DFT results

| compound | case | functional | remark | result |
|---|---|---|---|---|
| c-BN:Sn (F-43m) with Sn_B on 3.12% of B sites, 2.7×10²¹ cm⁻³ | regularly spaced neutral dopants, constrained to the pristine r2SCAN cell, no SO coupling | r²SCAN | not checked against measurements | Fermi level above the conduction band edge 0.680 eV |
| Si-doped GaAlAs2 (P-4m2, 3.12% of Al sites substituted, 3.4×10²⁰ cm⁻³) | ordered alloy, neutral dopants in a periodic supercell, undoped r2SCAN lattice parameters, without SOC | LAK on r²SCAN geometries | not checked against measurements; the sampled k-points may miss some valleys | Fermi level above the conduction band edge 0.305 eV |
| cubic SrTiO3 (Pm-3m) with H on 1.23% of the O sites (6.2×10²⁰ cm⁻³) | periodic array of neutral dopants, at the undoped r2SCAN lattice, no spin-orbit coupling | LAK on r²SCAN geometries | not checked against measurements | Fermi level above the conduction band edge (undoped host with as many electrons in jellium) 0.109 eV |
| Al_Zn-doped MgZnO2 (Pmc21) at 12.5% site fraction, 2.6×10²¹ Al/cm³ | ordered alloy, neutral dopants in a periodic supercell, undoped r2SCAN lattice parameters, without SOC | TASK on r²SCAN geometries | not checked against measurements | Fermi level above the conduction band edge (undoped host with as many electrons in rigid bands) 1.484 eV; density of states at the Fermi level (undoped host with as many electrons in rigid bands) 3.4e+21 per eV per cm³ |
| F_O-doped TiO2 anatase (I41/amd) at 3.12% O-site occupancy (1.8×10^21 cm^-3) | regularly spaced neutral dopants, constrained to the pristine r2SCAN cell, no SO coupling | TASK on r²SCAN geometries | not checked against measurements | Fermi level above the conduction band edge (undoped host with as many electrons in rigid bands) 0.431 eV; density of states at the Fermi level (undoped host with as many electrons in rigid bands) 8.7e+21 per eV per cm³ |
| Br-substituted ZnSe (F-43m, Se-site dopant fraction 6.25%, dopant concentration 1.4×10²¹ cm⁻³) | regularly spaced neutral dopants, constrained to the pristine r2SCAN cell, no SO coupling | r²SCAN | not checked against measurements; the sampled k-points may miss some valleys | Fermi level above the conduction band edge 1.346 eV |
| Zn2SnO4 (P4122), with 12.5% of Zn replaced by In (3.1 × 10^21 cm^-3) | periodically repeated neutral dopants, site with 4 O neighbors and point symmetry 2, r2SCAN lattice constants of the pristine host, no SOC | TASK on r²SCAN geometries | not checked against measurements; another form is close in energy, and other methods may prefer it | Fermi level above the conduction band edge (undoped host with as many electrons in rigid bands) 1.801 eV; density of states at the Fermi level (undoped host with as many electrons in rigid bands) 3.8e+21 per eV per cm³ |
| Zn2SnO4 (P4122) doped with Al on 3.12% of the Zn sites (7.7×10²⁰ cm⁻³) | ordered neutral dopants, site CN = 6 (O neighbors), undoped-host lattice (r2SCAN), w/o SOC | r²SCAN | not checked against measurements | Fermi level above the conduction band edge (undoped host with as many electrons in jellium) 0.969 eV |
| c-ZnS:Br (F-43m) with Br_S on 6.25% of S sites, 1.6×10²¹ cm⁻³ | regularly spaced neutral dopants, constrained to the pristine r2SCAN cell, no SO coupling | LAK on r²SCAN geometries | not checked against measurements; the Fermi level is uncertain; the sampled k-points may miss some valleys | Fermi level above the conduction band edge 1.056 eV |
| GaN:Hf (P6_3mc, N_Hf = 6.1×10²⁰ cm⁻³, substitutional on 1.39% of the Ga sublattice) | regularly spaced neutral dopants, constrained to the pristine r2SCAN cell, no SO coupling | LAK on r²SCAN geometries | not checked against measurements | Fermi level above the conduction band edge (undoped host with as many electrons in rigid bands) 0.929 eV; density of states at the Fermi level (undoped host with as many electrons in rigid bands) 1.3e+21 per eV per cm³ |
| Zn-site-doped ZnTe (F-43m) with 5.6×10²⁰ Al atoms per cm³ (3.12% of that sublattice) | non-SOC calculation, ordered array of charge-neutral dopants, undoped r2SCAN+rVV10 cell parameters | LAK on r²SCAN geometries | not checked against measurements | Fermi level above the conduction band edge (undoped host with as many electrons in rigid bands) 0.483 eV; density of states at the Fermi level (undoped host with as many electrons in rigid bands) 4.2e+21 per eV per cm³ |
| InSb (F-43m) with S on 1.56% of the Sb sites (2.3×10²⁰ cm⁻³) | periodic array of neutral dopants, at the undoped r2SCAN+rVV10 lattice, no spin-orbit coupling | TASK on r²SCAN geometries | not checked against measurements; the Fermi level is uncertain; the sampled k-points may miss some valleys | Fermi level above the conduction band edge 0.971 eV |
| InN (space group P63mc) doped with 2.0×10²¹ cm⁻³ Ge (6.25% of the In sublattice) | regularly spaced neutral dopants, constrained to the pristine r2SCAN cell, no SO coupling | HSE06 on r²SCAN geometries | not checked against measurements | Fermi level above the conduction band edge (undoped host with as many electrons in jellium) 2.175 eV |
| InGaZnO4 (space group R3m) with 6.25% Sc substitution on the Zn sublattice (7.7×10²⁰ cm⁻³) | periodically doped crystal, Ga and Zn segregated by layer, neutral dopants, cell held at the pristine r2SCAN size and shape, no spin-orbit interaction | r²SCAN | not checked against measurements | Fermi level above the conduction band edge (undoped host with as many electrons in rigid bands) 1.000 eV; density of states at the Fermi level (undoped host with as many electrons in rigid bands) 1.5e+21 per eV per cm³ |
| Zn-site-doped ZnTe (F-43m) with 2.8×10²⁰ Al atoms per cm³ (1.56% of that sublattice) | non-SOC calculation, ordered array of charge-neutral dopants, undoped r2SCAN+rVV10 cell parameters | r²SCAN | not checked against measurements; the sampled k-points may miss some valleys | Fermi level above the conduction band edge (undoped host with as many electrons in jellium) 0.485 eV |
| Sb-site-doped GaSb (F-43m) with 2.7×10²⁰ Te atoms per cm³ (1.56% of that sublattice) | non-SOC calculation, ordered array of charge-neutral dopants, undoped r2SCAN+rVV10 cell parameters | TASK on r²SCAN geometries | not checked against measurements; the sampled k-points may miss some valleys | Fermi level above the conduction band edge (undoped host with as many electrons in jellium) 0.427 eV |
| F_O-doped rutile-type GeO2 (P42/mnm) at 1.04% O-site occupancy (7.5×10^20 cm^-3) | regularly spaced neutral dopants, constrained to the pristine r2SCAN cell, no SO coupling | TASK on r²SCAN geometries | not checked against measurements | Fermi level above the conduction band edge 0.825 eV |
| In-site-doped InSb (F-43m) with 9.0×10²⁰ Si atoms per cm³ (6.25% of that sublattice) | non-SOC calculation, ordered array of charge-neutral dopants, undoped r2SCAN+rVV10 cell parameters | r²SCAN | not checked against measurements | Fermi level above the conduction band edge (undoped host with as many electrons in rigid bands) 1.082 eV; density of states at the Fermi level (undoped host with as many electrons in rigid bands) 4.1e+21 per eV per cm³ |
| Al-site-doped AlAs (F-43m) with 6.8×10²⁰ Si atoms per cm³ (3.12% of that sublattice) | regularly spaced neutral dopants, constrained to the pristine r2SCAN cell, no SO coupling | r²SCAN | not checked against measurements | Fermi level above the conduction band edge (undoped host with as many electrons in rigid bands) 0.328 eV; density of states at the Fermi level (undoped host with as many electrons in rigid bands) 3.6e+21 per eV per cm³ |
| Sb-site-doped InSb (F-43m) with 4.5×10²⁰ Te atoms per cm³ (3.12% of that sublattice) | non-SOC calculation, ordered array of charge-neutral dopants, undoped r2SCAN+rVV10 cell parameters | TASK on r²SCAN geometries | not checked against measurements; the sampled k-points may miss some valleys | Fermi level above the conduction band edge 0.995 eV |
| α-Ga2O3 (R-3c) with Ta at 3.12% of the Ga positions and a dopant density of 1.3 × 10²¹ /cm³ | neutral-dopant supercell, cell held at the pristine r2SCAN lattice, point symmetry 1 at the site, spin-orbit coupling omitted | TASK on r²SCAN geometries | not checked against measurements; another form is close in energy, and other methods may prefer it; dopant states pin the Fermi level, so the carrier count is an estimate | Fermi level above the conduction band edge (undoped host with as many electrons in rigid bands) 0.904 eV; density of states at the Fermi level (undoped host with as many electrons in rigid bands) 1.5e+21 per eV per cm³ |
| MgZnO2 (Pmc21) with Ce on 6.25% of the Mg sites (1.3×10²¹ cm⁻³) | ordered alloy, periodic array of neutral dopants, at the undoped r2SCAN lattice, no spin-orbit coupling | HSE06 on r²SCAN geometries | not checked against measurements | Fermi level above the conduction band edge 1.127 eV |
| MgZnO2 (space group 26, Pmc2₁) with an Cl concentration of 6.6×10²⁰ cm⁻³ on O sites (1.56% of them) | ordered alloy, periodic array of neutral dopants, site beside 2 Mg and 2 Zn, at the undoped r2SCAN lattice, site symmetry m, no spin-orbit coupling | TASK on r²SCAN geometries | not checked against measurements; another form is close in energy, and other methods may prefer it | Fermi level above the conduction band edge (undoped host with as many electrons in rigid bands) 0.687 eV; density of states at the Fermi level (undoped host with as many electrons in rigid bands) 1.6e+21 per eV per cm³ |